Q: What does PET-MAD-S 1.6 (machine-learned potential) give for tetragonal Cs2LiInBr6 [P4/mmm] (P4/mmm ordering, 67% unlike pairs)?
A: The volume per atom is 33.1 Å3/atom.

Task: estimate the PBE result for TmPrFe4Co13 [R3m].
Answer: volume per atom 13.0 Å3/atom

Q: What does SCAN give for monoclinic ZrPtS4 [C2/m] (+1.6% [001] uniaxial strain, lateral dimensions fixed)?
A: The CBM effective mass is 0.41 mₑ.

Task: estimate the CHGNet 0.3.0 (machine-learned potential) result for monoclinic VNbO4 [Pc] (ε_biax = +1.6% in the (001) plane, all other strains zero).
Answer: strain energy per atom 5.561 meV/atom and mean in-plane stress (negative in compression) 4.543 GPa

Q: What does rigid-ion Morse (force field) give for trigonal MgZnO2 [P3m1] (biaxially strained by -0.8% in the (0001) plane)?
A: The volume per atom is 11.8 Å3/atom.

Task: estimate the HSE06 result for Cd4SSeTe2 [P3m1] (+2% uniaxial strain along [0001]).
Answer: theoretical electronic band gap 0.61 eV

Q: What does PBE give for NiAs2 [C2/c] (remark: without LO-TO splitting)?
A: The highest Γ-point phonon frequency is 309 cm^-1.

Task: estimate the MACE-MPA-0 (machine-learned potential) result for trigonal MgCd2ZnO4 [P3m1].
Answer: C44 19.60 GPa

Task: estimate the PBE result for Ni2SeO [P4/mmm] (remark: doubtful).
Answer: magnetization M 0.31 Bohr magnetons per atom

Task: estimate the rev-vdW-DF2 result for Se5S [P1] (+1% uniaxial strain along [001]).
Answer: volume per atom 25.1 Å3/atom

Task: estimate the PBEsol result for WMoRu2Co4 [Amm2] (+2% biaxial strain in the (001) plane).
Answer: volume per atom 12.4 Å3/atom

Q: What does PBE give for hexagonal CoCu [P-6m2]?
A: The magnetization M is 0.78 Bohr magnetons per atom.